Formula; Symmetry; System; Method; Remark; Result
monoclinic ZrO2; P21/c; La on Zr's site next to N on O's site, charge +3, spin 1/2, on the O site with 3 Zr at a mean 2.09 Å, about C1 symmetry, nucleus: Zr with 7 O at 2.02 to 2.30 Å and 1 N at 2.58 Å, 2.58 Å from the atom with the most spin; DD-PBE0 on HSE06 geometries; the sign means little, as η is near 1; quadrupole coupling eQVzz/h of ⁹¹Zr -36.8 MHz
ordered Hf₀.₅Zr₀.₅O₂; Pc, no. 7; substitutional La on the Hf site, polar orthorhombic phase, Hf and Zr in alternate (001) planes, charge +1, spin 1, about C1 symmetry, nucleus: Zr with 7 O at 2.03 to 2.28 Å, 8.3 Å from the atom with the most spin; r2SCAN on HSE06 geometries; "a lower, rearranged state exists; the defect's images may have set the spin's place"; "quadrupole coupling eQVzz/h of ⁹¹Zr 23.1 MHz; net spin on the atom (in its Voronoi cell) 0.007 electrons"
monoclinic HfO2; P21/c; Ti on Hf's site next to Zr on Hf's site, charge +1, spin 1/2, about C1 symmetry, nucleus: Zr with 7 O at 2.03 to 2.24 Å, part of the defect, 2.24 Å from the atom with the most spin; r2SCAN on HSE06 geometries; not checked against measurements; quadrupole coupling eQVzz/h of ⁹¹Zr -33.2 MHz
zircon-type ZrSiO₄; -; vacancy–H defect pair (V_O–Hᵢ), charge 0, spin 1/2, about Cs symmetry, nucleus: Zr with 7 O at 2.14 to 2.29 Å, with the most spin; r2SCAN on HSE06 geometries; "not checked against measurements; this charge is never the stable one"; quadrupole coupling eQVzz/h of ⁹¹Zr 13.5 MHz